Simulation summary

Q: What does r2SCAN+rVV10 give for a random alloy of Ge$_{0.375}$Sn$_{0.625}$S (Pnma)?
A: The mean nearest neighbour distances (Ge–S) is 2.44 Å and the mean nearest neighbour distances (Sn–S) is 2.64 Å.

Q: What does r2SCAN meta-GGA give for a disordered solid solution of Co21GeWB6 (Fm-3m)?
A: The mean nearest neighbour distances (Co–Ge) is 2.34 Å and the mean nearest neighbour distances (Co–W) is 2.38 Å.

Q: What does r2SCAN+rVV10 with HSE06 band edges give for a N vacancy (V$_\text{N}$) in α-TiNI (Pmmn) (remark: further charges may be stable)?
A: The unpaired electrons (charge +3) is 0.00, the unpaired electrons (charge +2) is 1 and the unpaired electrons (charge +1) is 0.00.

Task: estimate the r2SCAN meta-GGA result for Mg and Si on each other's sites in Ba2MgSi2O7 (P-421m) (charge: 0).
Answer: energy to exchange two nearby atoms 2.95 eV

Q: What does HSE06 hybrid DFT give for a Cr atom occupying a Sn lattice site (Cr$_\text{Sn}$) in SnMgAsP (I2$_1$2$_1$2$_1$)?
A: The transition level above valence band (0/-1) is 0.90 eV, the transition level below conduction band (0/-1) is 0.82 eV, the transition level above valence band (-1/-2) is 1.64 eV and the transition level below conduction band (-1/-2) is 0.07 eV.

Task: estimate the HSE06 hybrid DFT result for a Ni atom occupying a Co lattice site (Ni$_\text{Co}$) in 2H-CoAgO$_2$.
Answer: transition level above valence band (+1/0) 0.57 eV, transition level below conduction band (+1/0) 2.20 eV, transition level above valence band (0/-1) 1.32 eV and transition level below conduction band (0/-1) 1.44 eV

Task: estimate the HSE06 hybrid DFT result for a H interstitial defect (H$_\text{i}$) in ZrCs$_2$F$_6$ (P$\bar{3}$m1).
Answer: transition level above valence band (+1/-1) 6.34 eV and transition level below conduction band (+1/-1) 2.87 eV

Q: What does r2SCAN meta-GGA give for the (0001) surface of BaAl2O4 (P6322) (ending in Al over 3 O, from the bulk band edges)?
A: The electron affinity is 1.79 eV.

Q: What does r2SCAN meta-GGA give for an IrBiO$_4$(001) slab (P2$_1$/c) (top layer O, then Bi)?
A: The tensile surface stress averaged over directions is 0.2 N/m.

Task: estimate the r2SCAN with HSE06 band edges result for Cd vacancy in Cd3BeS4 (P-43m) (remark: further charges may be stable).
Answer: zero phonon line (electron capture at charge -1) 1.37 eV, relaxation energy (electron capture at charge -1) 0.49 eV, mean phonon energy (electron capture at charge -1) 33 meV, lower bound on the Huang Rhys factor (electron capture at charge -1) 14.7, classical barrier to nonradiative capture (electron capture at charge -1) 0.40 eV and emission peak if radiative (electron capture at charge -1) 0.88 eV

Q: What does r2SCAN+rVV10 with HSE06 band edges give for a Sn atom occupying an In lattice site (Sn$_\text{In}$) in InKBr$_4$ (Pnna)?
A: The transition level above valence band (+1/0) is 2.24 eV, the transition level below conduction band (+1/0) is 1.86 eV, the transition level above valence band (0/-1) is 2.54 eV and the transition level below conduction band (0/-1) is 1.56 eV.

Task: estimate the HSE06 hybrid DFT result for a B atom occupying a N lattice site (B$_\text{N}$) in alpha-Si$_3$N$_4$ (P31c) (2a (0, 0, 0.29)).
Answer: zero phonon line (hole capture at charge -1) 4.03 eV, relaxation energy (hole capture at charge -1) 1.36 eV, mean phonon energy (hole capture at charge -1) 67 meV, lower bound on the Huang Rhys factor (hole capture at charge -1) 20.4, classical barrier to nonradiative capture (hole capture at charge -1) 1.30 eV and emission peak if radiative (hole capture at charge -1) 2.67 eV

Q: What does HSE06 hybrid DFT give for a Zn$_2$CdMg$_2$Te$_5$(001) slab (I$\bar{4}$m2) (top layer a half-occupied layer of Cd, then Te, from the bulk band edges)?
A: The electron affinity is 3.21 eV.

Task: estimate the r2SCAN+rVV10 with HSE06 band edges result for Mg on Sc's site in Sc2GeTe4 (C2/m).
Answer: transition level above valence band (0/-1) 0.00 eV and transition level below conduction band (0/-1) 0.80 eV

Q: What does r2SCAN+rVV10 give for SnIrCa (P4/nmm)?
A: The states at Fermi level with spin-orbit coupling is 0.47 per eV per atom.

Task: estimate the r2SCAN meta-GGA result for a neutral Mg vacancy (V$_\text{Mg}$) in MgS (F$\bar{4}$3m) (magnesium-rich environment).
Answer: formation energy 6.79 eV